Calculated properties

Crystal, Space group, System, Functional, Result
Pr3Co2Sn7, Cmmm, -, r²SCAN, density 7.87 g cm⁻³; energy relative to competing phases 14 meV per atom; density of states at the Fermi level 0.60 per eV per atom
LiZr3In4, "P4/mmm, #123", -, r²SCAN+rVV10, density 7.43 g cm⁻³; energy relative to competing phases 4 meV per atom; E_coh 4.20 eV per atom; density of states at the Fermi level 0.49 per eV per atom
SrSn3O4, "P-62c, #190", -, r²SCAN, density 5.80 g cm⁻³; energy relative to competing phases 72 meV per atom; E_coh 4.70 eV per atom
YPdAu2, Pmmn, -, LDA, density 13.81 g cm⁻³; energy relative to competing phases 5 meV per atom; density of states at the Fermi level 0.34 per eV per atom
Ti7MoO8(SO4)8, "P1, #1", -, r²SCAN, density 2.97 g cm⁻³; energy relative to competing phases 8 meV per atom; E_coh 5.28 eV per atom
ScZrSb, "I4/mmm, #139", -, r²SCAN, density 6.19 g cm⁻³; energy relative to competing phases 7 meV per atom; E_coh 4.91 eV per atom; density of states at the Fermi level 1.08 per eV per atom
Tb16WP15, Im-3m, -, r²SCAN, density 7.11 g cm⁻³; energy relative to competing phases 168 meV per atom; density of states at the Fermi level 0.14 per eV per atom
Ba4Cu40P16O, P1, no spin, r²SCAN, density 6.93 g cm⁻³; E_coh 3.92 eV per atom; density of states at the Fermi level 0.217 per eV per atom
Ga2Se5, "Cc, #9", -, optB86b-vdW, density 5.04 g cm⁻³; energy relative to competing phases 14 meV per atom
TaPd6Ag, "P4/mmm, #123", -, r²SCAN, density 12.54 g cm⁻³; energy relative to competing phases -7 meV per atom; E_coh 4.76 eV per atom; density of states at the Fermi level 0.58 per eV per atom
NaSrSnNbO6, F-43m, -, r²SCAN, density 5.40 g cm⁻³; energy relative to competing phases 27 meV per atom; E_coh 5.55 eV per atom
NbPd4Pt4, "I4/mmm, #139", -, r²SCAN, density 15.70 g cm⁻³; energy relative to competing phases -11 meV per atom; E_coh 5.44 eV per atom; density of states at the Fermi level 0.95 per eV per atom